r2SCAN+rVV10 predicts that Cd$_2$SrSb$_2$ (No. 164) has a magnetization M of 0.00 μ_B/atom.